Formula, Symmetry, Method, Result
Ir4B, P21/m, "PET-MAD, harmonic, on a structure that the potential relaxed and DFT didn't", "lowest zone-center optical phonon frequency (MLIP, imaginary shown as negative) 6 cm⁻¹; maximum phonon frequency at Γ from a machine-learned interatomic potential (no NAC) 727 cm⁻¹; lowest vibrational wavenumber among modes that double the unit cell (machine-learned force field, negative when imaginary) 2 cm⁻¹; most negative phonon frequency (MLIP, 0 if no imaginary modes) 0 cm⁻¹; phonon ω_max (MLIP) 727 cm⁻¹; mean phonon frequency ⟨ω⟩ (MLIP) 225 cm⁻¹"
Sr2Al2O5, "C2/c, monoclinic", "PET-MAD, harmonic, on a structure that the potential relaxed and DFT didn't", "lowest zone-center optical phonon frequency (MLIP, imaginary shown as negative) -90 cm⁻¹; maximum phonon frequency at Γ from a machine-learned interatomic potential (no NAC) 914 cm⁻¹; lowest vibrational wavenumber among modes that double the unit cell (machine-learned force field, negative when imaginary) -65 cm⁻¹; most negative phonon frequency (MLIP, 0 if no imaginary modes) -90 cm⁻¹; phonon ω_max (MLIP) 943 cm⁻¹"
Nb5CuB3, "Pmc21, orthorhombic", "PET-MAD, harmonic, on a structure that the potential relaxed and DFT didn't", "lowest zone-center optical phonon frequency (MLIP, imaginary shown as negative) 25 cm⁻¹; maximum phonon frequency at Γ from a machine-learned interatomic potential (no NAC) 672 cm⁻¹; lowest vibrational wavenumber among modes that double the unit cell (machine-learned force field, negative when imaginary) -32 cm⁻¹; most negative phonon frequency (MLIP, 0 if no imaginary modes) -32 cm⁻¹; phonon ω_max (MLIP) 672 cm⁻¹"
ScRu3Au, "P21/c, monoclinic", "PET-MAD, harmonic, on a structure that the potential relaxed and DFT didn't", "lowest zone-center optical phonon frequency (MLIP, imaginary shown as negative) 13 cm⁻¹; maximum phonon frequency at Γ from a machine-learned interatomic potential (no NAC) 313 cm⁻¹; lowest vibrational wavenumber among modes that double the unit cell (machine-learned force field, negative when imaginary) 6 cm⁻¹; most negative phonon frequency (MLIP, 0 if no imaginary modes) 0 cm⁻¹; phonon ω_max (MLIP) 313 cm⁻¹; mean phonon frequency ⟨ω⟩ (MLIP) 165 cm⁻¹"
PdSnGe, P3m1, "PET-MAD, harmonic, on a structure that the potential relaxed and DFT didn't", "lowest zone-center optical phonon frequency (MLIP, imaginary shown as negative) 7 cm⁻¹; maximum phonon frequency at Γ from a machine-learned interatomic potential (no NAC) 284 cm⁻¹; lowest vibrational wavenumber among modes that double the unit cell (machine-learned force field, negative when imaginary) 3 cm⁻¹; most negative phonon frequency (MLIP, 0 if no imaginary modes) 0 cm⁻¹; phonon ω_max (MLIP) 284 cm⁻¹; mean phonon frequency ⟨ω⟩ (MLIP) 143 cm⁻¹"
Te2S, Pmc21, "PET-MAD, harmonic, on a structure that the potential relaxed and DFT didn't", "lowest zone-center optical phonon frequency (MLIP, imaginary shown as negative) 30 cm⁻¹; maximum phonon frequency at Γ from a machine-learned interatomic potential (no NAC) 283 cm⁻¹; lowest vibrational wavenumber among modes that double the unit cell (machine-learned force field, negative when imaginary) 23 cm⁻¹; most negative phonon frequency (MLIP, 0 if no imaginary modes) 0 cm⁻¹; phonon ω_max (MLIP) 293 cm⁻¹; mean phonon frequency ⟨ω⟩ (MLIP) 122 cm⁻¹"
Sr2TaP2, "P4/nmm, tetragonal", "PET-MAD, harmonic, on a structure that the potential relaxed and DFT didn't", "lowest zone-center optical phonon frequency (MLIP, imaginary shown as negative) -18 cm⁻¹; maximum phonon frequency at Γ from a machine-learned interatomic potential (no NAC) 318 cm⁻¹; lowest vibrational wavenumber among modes that double the unit cell (machine-learned force field, negative when imaginary) -15 cm⁻¹; most negative phonon frequency (MLIP, 0 if no imaginary modes) -18 cm⁻¹; phonon ω_max (MLIP) 318 cm⁻¹"
NiAuSn2Bi4, "C2/m, monoclinic", "PET-MAD, harmonic, on a structure that the potential relaxed and DFT didn't", "lowest zone-center optical phonon frequency (MLIP, imaginary shown as negative) 3 cm⁻¹; maximum phonon frequency at Γ from a machine-learned interatomic potential (no NAC) 238 cm⁻¹; lowest vibrational wavenumber among modes that double the unit cell (machine-learned force field, negative when imaginary) 1 cm⁻¹; most negative phonon frequency (MLIP, 0 if no imaginary modes) 0 cm⁻¹; phonon ω_max (MLIP) 239 cm⁻¹; mean phonon frequency ⟨ω⟩ (MLIP) 96 cm⁻¹"